Computed values

* orthorhombic Ta3NbS8 (Imm2, #44): r2SCAN+D3(BJ) mean Nb–neighbor distance (6 nearest neighbors) 2.472 Å
* Hf4Ta2NbC7 (C2/m): r2SCAN mean Nb–neighbor distance (6 nearest neighbors) 2.259 Å, mean Ta–neighbor distance (6 nearest neighbors) 2.252 Å
* orthorhombic TaNb3S8 (Imm2, #44): r2SCAN+D3(BJ) mean Nb–neighbor distance (6 nearest neighbors) 2.471 Å
* monoclinic La5TaNbO12 (C2, #5): r2SCAN mean Nb–neighbor distance (6 nearest neighbors) 2.052 Å, mean Ta–neighbor distance (6 nearest neighbors) 2.024 Å
* monoclinic Na2TaNbSe3Te (Cm, #8): PBEsol mean Nb–neighbor distance (6 nearest neighbors) 2.654 Å, mean Ta–neighbor distance (6 nearest neighbors) 2.648 Å
* SrGaNbO5 (C2/c): HSE06 mean Nb–neighbor distance (6 nearest neighbors) 1.974 Å
* monoclinic Sr4Nb3SbO14 (Cm, #8): r2SCAN mean Nb–neighbor distance (6 nearest neighbors) 2.010 Å, mean Sb–neighbor distance (6 nearest neighbors) 1.997 Å
* orthorhombic TiNb2Co4Ge4 (Imm2, #44): r2SCAN mean Nb–neighbor distance (6 nearest neighbors) 2.717 Å
* Ta3NbO8F4 (Pmm2): HSE06 mean Nb–neighbor distance (6 nearest neighbors) 1.974 Å
* monoclinic Nb3VN5 (Cm, #8): r2SCAN mean Nb–neighbor distance (6 nearest neighbors) 2.139 Å, mean V–neighbor distance (6 nearest neighbors) 2.114 Å